First-principles data

formula & symmetry & functional & remark & formation energy [eV per atom] \\
\hline
FeCo2In & P4/mmm & rMS-RPBEl & doubtful: it includes the strain energy of another functional's geometry & 0.06 \\
Y$_2$ZrP$_3$ & P$\bar{3}$m1, no. 164 & r2SCAN & doubtful & -1.77 \\
Be$_3$Hg$_3$SeTe$_5$ & P3m1, no. 156 & SCAN+rVV10 & - & -0.24 \\
Hf7Mo & P4/mmm & HSE06 & - & 0.12 \\
PdNi$_3$Au$_3$In$_3$ & P3m1, no. 156 & HSE06 & doubtful: it includes the strain energy of another functional's geometry & -0.16 \\
Y$_3$PdZn$_2$ & P4/mmm, no. 123 & r2SCAN & - & -0.59 \\
Cu$_6$Si & P4/mmm, no. 123 & LDA & - & 0.04 \\
TaW2 & Fd-3m & SCAN & doubtful: it includes the strain energy of another functional's geometry & 0.10 \\
SrSc$_2$HfO$_6$ & P4/mmm, no. 123 & MACE-MPA-0+D3(BJ) (machine-learned potential) & - & -3.08 \\
AuPF$_6$ & F$\bar{4}$3m, no. 216 & RPA@r2SCAN & doubtful: it includes the strain energy of another functional's geometry & -2.05 \\
Mn$_2$Cu$_3$Ge & P6$_3$/mmc, no. 194 & PBEsol & not the ground state & 0.11 \\
AgPt$_2$CoAl$_4$ & Cmmm, no. 65 & SevenNet-l3i5 (machine-learned potential) & doubtful: it relaxed to a cell whose proportions differ from the given one's by over 8% & -0.66 \\